Formula	Space group	Case	Functional	Remark	Ionization energy [eV]	measured
ZnO	P4₂/mnm	(100) surface plane, d_slab = 8.3 Å	DFT (LDA)	-	5.89	ZnO (P63mc): ionisation energy 7.82 eV (photothreshold)
Ga₃PAs₂	Imm2	(010) surface plane, d_slab = 6.0 Å	DFT-r2SCAN	-	5.48	-
wurtzite AlAs	P63mc	(11-20) surface, 4.0 Å film	DFT-PBEsol	-	5.75	AlAs (F-43m): ionisation energy 6 eV
Fe₂GaAs	P2₁	(100) surface plane, d_slab = 4.5 Å	DFT-PBE	doubtful	4.38	-
Al₂B₂As₃Sb	Cm	(010) surface plane, d_slab = 3.7 Å	PBEsol+D3(BJ)	-	5.23	-
Ga₃AsN₂	Cmc2₁	(010) surface plane, d_slab = 8.9 Å	DFT-r2SCAN	-	5.41	-
ordered NbAs₀.₅P₀.₅	Imm2	(010) surface plane, d_slab = 3.4 Å	DFT-PBE	-	4.84	-
β-Ge₃N₄	-	(0001) surface plane, d_slab = 6.1 Å	DFT (LDA)	-	6.48	-